Simulation summary

We ran r2SCAN meta-GGA on Zr3NiPt2ZnAl2 (Amm2) and found that its zirconium 4d occupation number per atom is 3.1, its DOS-weighted average of E − EF over occupied Zr 4d states is -2.61 eV, its nickel 3d occupation number per atom is 8.9, its DOS-weighted average of E − EF over occupied Ni 3d states is -2.17 eV, its platinum 5d occupation number per atom is 8.8 and its DOS-weighted average of E − EF over occupied Pt 5d states is -4.22 eV. We ran r2SCAN meta-GGA on Sc2MnSi (Amm2) and found that its scandium 3d occupation number per atom is 1.9, its DOS-weighted average of E − EF over occupied Sc 3d states is -1.51 eV, its manganese 3d occupation number per atom is 5.6, its DOS-weighted average of E − EF over occupied Mn 3d states is -2.82 eV, its silicon 3p occupation number per atom is 3.4 and its DOS-weighted average of E − EF over occupied Si 3p states is -2.65 eV. We ran r2SCAN+rVV10 on Li3CuAt4 (I-42m) and found that its copper 3d occupation number per atom is 9.9, its centroid of the occupied Cu 3d PDOS (E_VBM = 0) is -0.73 eV, its astatine 6p occupation number per atom is 5.6 and its centroid of the occupied At 6p PDOS (E_VBM = 0) is -2.31 eV. When Ca3LaSn2 (Pmc2_1) is calculated with r2SCAN meta-GGA, the lanthanum 5d occupation number per atom is 2.2, the DOS-weighted average of E − EF over occupied La 5d states is -1.59 eV, the lanthanum 4f occupation number per atom is 0.1, the DOS-weighted average of E − EF over occupied La 4f states is -1.19 eV, the tin 5s occupation number per atom is 1.6 and the DOS-weighted average of E − EF over occupied Sn 5s states is -7.14 eV.